Calculated properties

HSE06 run on hexagonal lanthanum oxide (space group P-3m1), defect pair of F substituting for O and an O vacancy, charge -3, spin 1, on the O site with 6 La at a mean 2.73 Å and the O site with 4 La at a mean 2.39 Å, about C1 symmetry, nucleus: La with 5 O at 2.36 to 3.12 Å and 1 F at 2.94 Å, 3.84 Å from the atom with the most spin (remark: the ground state is unsure) finished: net spin on the atom (in its Voronoi cell) = 0.239 electrons, net s spin on the atom (in its PAW sphere) = 0.003 electrons, net p spin on the atom (in its PAW sphere) = 0.011 electrons, net d spin on the atom (in its PAW sphere) = 0.082 electrons, net f spin on the atom (in its PAW sphere) = 0.012 electrons
rev-vdW-DF2 run on Ni(CH2CHCH2)2 adsorbed on Al/Ni-terminated NiAl(110) precovered with 2.1 CH2CHCH2 per nm², 0.94 nm² cell finished: net Bader charge on the adsorbate = -1.32 e, work function change on adsorption = -0.26 eV, highest harmonic wavenumber of the adsorbate = 3143 cm-1
HSE06 run on rutile germanium dioxide (space group P4_2/mnm), Pt substituting for Ge, charge +1, spin 1/2, about D2h symmetry, nucleus: O with 2 Ge at 1.88 to 1.93 Å and 1 Pt at 1.95 Å, 1.95 Å from the atom with the most spin, mean of 4 alike finished: isotropic ¹⁷O hyperfine coupling a = -5.50 MHz, axial ¹⁷O hyperfine coupling b (A∥ = a + 2b) = -9.31 MHz, quadrupole coupling eQVzz/h of ¹⁷O = 8.74 MHz, field-gradient asymmetry η = 0.46, net spin on the atom (in its Voronoi cell) = 0.049 electrons, net s spin on the atom (in its PAW sphere) = 0.001 electrons
DD-PBE0 on HSE06 geometries run on monoclinic zirconia, defect pair of Ta substituting for Zr and an interstitial H atom, charge +1, spin 1/2, about C1 symmetry, nucleus: Zr with 7 O at 2.05 to 2.28 Å, 3.43 Å from the atom with the most spin (remark: not checked against measurements; this charge is never the stable one) finished: quadrupole coupling eQVzz/h of ⁹¹Zr = -25.3 MHz
rev-vdW-DF2//r²SCAN+rVV10 run on bulk solid phase of SnF4 (space group I4/mmm), etch reaction SnF4(s) + 4 HCOOH(g) → Sn(HCOO)4(g) + 4 HF(g) (remark: only r2SCAN+rVV10 has a lab check's verdict) finished: overall reaction energy per atom removed = 1.09 eV
r2SCAN run on α-silicon nitride (space group P31c), interstitial Mn atom (remark: a lower state may be missing) finished: unpaired electrons (charge -3) = 2
r2SCAN run on ZrAl (space group Cmcm), Cl at a vacancy of Al near Al on Zr's site (remark: may depend on the cell's size) finished: distance from the Cl defect atom to the nearest Al site of the perfect lattice = 0.75 Å
r²SCAN+rVV10 run on F-covered Si(100)-p(2×1) with all dimers doubly occupied (one F per dimer Si), surface F atom (bonded to Si of the adsorbate; 0.1 Å above the adsorbate-free surface's top heavy atom) beside reacted Si2H6 (split into H4Si (with no bond to the surface) and FH2Si (with F from the slab, on Si)), coverage 0.85 per nm² (remark: other products may be lower) finished: bond length F-Si (to the adsorbate) = 1.61 Å
r²SCAN+rVV10 run on freestanding (-111)-oriented monoclinic Hf0.5Zr0.5O2 (P21/c) thin film with a thickness of 6 cation layers, Hf and Zr in alternate planes, bare, doped with 2 Y for Hf and 1 O vacancy per 44 Å² cell, dopants in the middle layers (remark: not checked against measurements) finished: mean change on doping in the bond vectors of cation layer 1 (counted from the surface, mean of both faces) = 0.09 Å, mean change on doping in the bond vectors of cation layer 2 (counted from the surface, mean of both faces) = 0.13 Å, mean change on doping in the bond vectors of cation layer 3 (counted from the surface, mean of both faces) = 0.27 Å
rev-vdW-DF2//r²SCAN+rVV10 run on Ti(NMe2)4 adsorbed on fluorinated bixbyite In2O3(111), with 3.4 bridging F per nm², coverage 0.56 per nm², intact (remark: not checked against measurements; a bond of the surface opens) finished: adsorption energy (negative if bound) = -2.05 eV
r²SCAN+rVV10 run on amorphous phase of Zn2SiO4, reaction Zn-O + CH3OH → Zn-OCH3 + H-O of one molecule with one Zn-O bond, at one 3.34 Å bond picked for a low transition state, with the attacked Zn bonded to 3 O, and the leaving O to 1 Si and 2 Zn at angles of 65°, 113° and 139° to the bond, before the molecule comes (remark: a learned potential made the glass) finished: Bader charge of the attacked Zn = 1.32 e, Bader charge of the leaving O = -1.47 e
HSE06 on r²SCAN geometries run on added nickel atom in sp²-hybridized amorphous BN, charge +2, Fermi level at mid-gap, mean over cells' lowest sites (remark: not checked against measurements; the glass is a bond-switching model; the glass settled further in some cells) finished: solution energy (against a free Ni atom) = -1.94 eV
HSE06 run on Sr/Ta co-substituted Pca2₁ Hf0.5Zr0.5O2 (Sr on 6.25% of cation sites, Ta on 12.5% of cation sites), stress-free, one quasi-random Hf13Zr13Ta4Sr2O64 cell, single domain, axis 1 the long one and 3 along the polarization as counted from fluorite (remark: not checked against measurements) finished: elastic constant C11 = 273 GPa, elastic constant C22 = 377 GPa, elastic constant C33 = 383 GPa, elastic constant C23 = 126 GPa, elastic constant C13 = 79 GPa, elastic constant C12 = 107 GPa
HSE06 run on monoclinic hafnium oxide, defect pair of Y substituting for Hf and an interstitial Cu atom, charge -1, spin 1/2, about C1 symmetry, nucleus: O with 4 Hf at 2.10 to 2.32 Å, 2.88 Å from the atom with the most spin (remark: this charge is never the stable one) finished: net p spin on the atom (in its PAW sphere) = 0.031 electrons
r²SCAN on r²SCAN+rVV10 geometries run on Ir(111), with a quarter layer of O in fcc hollows (2×2), intact adsorbed SiH3, coverage 0.98 per nm² (remark: at best metastable, as a reacted form is lower) finished: work function with the adsorbate = 5.82 eV
PBEsol on r²SCAN geometries run on Y on W's site in amorphous W64B20N16, mean over sites (remark: not checked against measurements; a learned potential made the glass) finished: substitution energy (against bulk Y and bulk W) = 0.60 eV